Simulation summary

BEEF-vdW gives a neutral Ag-on-Ni antisite defect (site 3 of 3) in tetragonal La2Ni4AgP3 (space group P-4m2, no. 115) (30-atom cell) a density of states N(E) averaged over approximately EF ± 0.4 eV of 0.542 states/eV per atom.